crystal; system; method; remark; result
CHCHCCH(O)CH2CH2CC(ads) on Ir(100); -; RPBE//rev-vdW-DF2; the same calculation in rev-vdW-DF2 missed its lab check; formation energy (against CH4(g), H2O(g) and H2(g)) 9.45 eV
CH2C(C)CH adsorbed on Al/Ru-terminated RuAl(110); -; rev-vdW-DF2; this method missed its lab check; formation energy (against CH4(g) and H2(g)) 4.61 eV
CH3O adsorbed on the (111) surface of rhodium precovered with 1.3 hfac per nm²; 1.57 nm² cell, hfac: hexafluoroacetylacetonate; RPBE//rev-vdW-DF2; the same calculation in rev-vdW-DF2 missed its lab check on clean surfaces; formation energy (against CH4(g), H2O(g) and H2(g)) 1.56 eV
C at an interstitial site near the interface between (1-100)-oriented 4H-SiC and its SiO2 overlayer; 1.1 Å into the amorphous SiO2 from interface 1, bonded to 1 C + 1 O at charge +2, bonded to 1 O + 2 Si at charge -2, Fermi level at the VBM of 4H-SiC, against graphite; HISS; "one site in one model; includes a wider rearrangement of the stack; its rebonding leaves an atom further out short of a bond; the defect moves or rebonds away from this site; its depth differs with its charge; not checked against measurements"; formation energy (charge +1) 2.10 eV